First-principles data

formula & space group & system & functional & remark & result \\
\hline
W & Im-3m & ordered alloy with La on 1 of 16 W sites, neutral W15La cell of symmetry Pm-3m & r2SCAN & good to about 1 Å³ & misfit volume per La solute atom with respect to the pure host 8.0 Å^3 \\
gaseous CoCp(thf) & - & name: (cyclopentadienyl)(tetrahydrofuran)cobalt & B2GP-PLYP-D3(BJ)//ωB97X-D3(BJ) & not checked against measurements; the ion is at best metastable & vertical detachment energy (VDE) of the anion as a loosely bound fragment complex 1.20 eV \\
TaP & I4₁md & free-standing (001) slab, 0.57 nm thick,, 4 atomic layers, unlike faces with the top one Ta-terminated, with 9 Cl atoms/nm² adsorbed in an ordered layer on the top face, 300 K, current along the more conductive in-plane <100> axis & RPBE on rescaled r2SCAN geometries & not checked against measurements & ballistic conductance per unit width at E − EF = -0.2 eV 5.40 G₀/nm; ballistic conductance per unit width at E − EF = -0.1 eV 5.31 G₀/nm; ballistic conductance per unit width at E − EF = +0.1 eV 5.82 G₀/nm; ballistic conductance per unit width at E − EF = +0.2 eV 4.82 G₀/nm \\
alpha-quartz SiO₂ & P3₂21 & Bᵢ, net spin 1 μB at charge +2 and 0 μB at charge +1, in a metastable form at charge +1 & r2SCAN & one charge is never the lowest (negative U); one vibration describes it poorly; such values missed their lab check & S (q = +2, from the q = +1 geometry) 69; accepting-mode phonon energy ħΩ for charge state +2, along the +2/+1 configuration coordinate 40 meV; S (q = +1, from the q = +2 geometry) 68; accepting-mode phonon energy ħΩ for charge state +1, along the +2/+1 configuration coordinate 31 meV; 0 K emission peak width (FWHM) for capture of a CBM electron by the +2 charge state 0.54 eV \\
HfZrO₄ & Pc & S_O, on the O site with 2 Hf + 1 Zr neighbours at a mean 2.11 Å, net spin 0 μB at charge +4 and 1 μB at charge +3, in a metastable form at charge +4 & DD-r2SCAN & it has rearranged away from the named sites; one charge is never the lowest (negative U); the host also self-traps holes; such barriers missed their lab check, and real ones can be far lower & classical barrier for hole capture at charge state +3 (configuration-coordinate diagram) 0.00 eV; nonradiative hole capture barrier in the Marcus approximation, charge state +3 before capture 0.00 eV \\
bare A face of InP(111) reconstructed with 2×2 periodicity & - & reaction GaCl3(g) → GaCl2* + Cl* (dissociative adsorption; GaCl2 goes to the P atom and Cl to the In atom) at two bonded surface atoms (bare In and bare P), 1.80 nm² cell & RPBE//r2SCAN+rVV10 & not checked against measurements; other bonds change too & E_rxn (product vs. separated reactants) -1.82 eV \\
pristine Ta(110) & - & ordered monolayer of the alcohol C8H18O (R-OH → RO* + ½ H2, R = octyl) & optB88-vdW on rev-vdW-DF2 geometries & this kind of calculation missed its lab check & energetically most favorable coverage on a per-molecule basis (out of 3.72, 4.35 and 5.21) 3.72 molecules/nm² \\
clean Ge(001)-2x1 & - & reaction Si2H6(g) → Si2H5* + H* (dissociative adsorption) at neighbouring atoms of two dimers in one row (bare Ge and bare Ge), 2.56 nm² cell & r2SCAN+rVV10 & not checked against measurements & reactant adsorption energy (negative if bound) -0.55 eV; E_rxn (product vs. separated reactants) -1.50 eV \\
O-deficient antipolar orthorhombic (Pbca) ZrO₂ with 1.56% of the O sites vacant, uncompensated & - & clamped to the polar phase's (001) plane at 0% biaxial strain, in its own lowest orientation, Zr32O63 cell & LDA & not checked against measurements & relative energy with respect to the ferroelectric Pca2_1 film -14.7 meV per formula unit \\
(10-14) surface of NiCl₂ & - & reaction Ni(acnac)* + Cl* + Hacnac(g) → Ni(acnac)2* + HCl(g) (acnac = 4-iminopent-2-en-2-olate) at a top Ni atom (originally bonded to 5 Cl), 1.44 nm² cell & rev-vdW-DF2//r2SCAN+rVV10 & not checked against measurements & energy of reaction for ligand uptake 0.18 eV \\
HF₂⁻ attack on a Ge(OH)₃-OGe(OH)₃ cluster representing GeO₂ with Ge–O bond rupture in aqueous medium & - & no further explicit waters, etchant at 1 mol/L, associative path & ωB97M-V/SMD//B3LYP-D4 & this method missed its lab check; the vibrations don't confirm a saddle; with so few waters the separated reactants lie too high, so the etchant seems too reactive & electronic energy of TS2 (Ge-O bond cleavage and H transfer) relative to the separated reactants -38.3 kJ mol⁻¹ \\
the reaction SiH3N(CH3)2* → SiH2N(CH3)2* + H* on Si-terminated PtSi(011) (axes b < a < c) precovered with 3.8 N(CH3)2 per nm² & - & 1.58 nm² cell & harmonic transition-state theory on optB88-vdW//rev-vdW-DF2 & the same calculation in rev-vdW-DF2 missed its lab check on clean surfaces' barriers; any barrier to entering the layer is left out; may be too fast, as any rise to the separated fragments isn't counted & log10 of the probability of reaction per impinging gas molecule at 300 °C, provided the layer does not block it -5.6 \\